Computed values

When a C atom (in C6H15O6Si; bonded to 2 H, O and C; one of 2 alike) of the adsorbed product of the step O-Si(OEt)3* + O3 → O-Si(OEt)2(OCHMe-OOOH)* (earlier: Si(OEt)4 binds at O-H and loses OEt as EtOH) on hydroxylated α-cristobalite SiO2(101) (single silanols, 4.9 OH/nm²) (at a coverage of 0.61/nm²) is calculated with r2SCAN ΔSCF on r2SCAN+rVV10 geometries (remark: its lab check passed, but had no case like this; the product may have lower forms), the C 1s binding energy (referenced to the vacuum level of the adsorbate-free surface, calibrated to one measured line) is 292.37 eV.

When a C atom (bonded to 3 H and N; one of 2 alike) of intact adsorbed SiMe3(NMe2) on clean anatase TiO2(101) (at a coverage of 0.86/nm²) is calculated with r2SCAN ΔSCF on r2SCAN+rVV10 geometries (remark: its lab check passed, but had no case like this), the C 1s binding energy (referenced to the vacuum level of the adsorbate-free surface, calibrated to one measured line) is 290.57 eV.

When a C atom (in C4H12NSi; bonded to 3 H and C; one of 2 alike) of the adsorbed product of the step O-H* + SiH2(NEt2)2 → O-SiH2(NEt2)* + HNEt2 on hydroxylated m-HfO2(-111) surface with terminal OH, bridging OH and H2O coverages of 2.3, 2.3 and 2.3 nm⁻² (at a coverage of 0.76/nm²) is calculated with HSE06 ΔSCF on r2SCAN+rVV10 geometries (remark: its lab check passed, but had no case like this; the product may have lower forms), the C 1s binding energy (referenced to the vacuum level of the adsorbate-free surface, calibrated to one measured line) is 289.80 eV.

When a C atom (in C2H5; bonded to 3 H and C) of the adsorbed product of the step ZnEt2 → ZnEt* + Et* on clean AlN(10-10) surface (at a coverage of 1.08/nm²) is calculated with PBEsol ΔSCF on r2SCAN+rVV10 geometries (remark: its lab check passed, but had no case like this; the product may have lower forms), the C 1s binding energy (referenced to the vacuum level of the adsorbate-free surface, calibrated to one measured line) is 289.52 eV.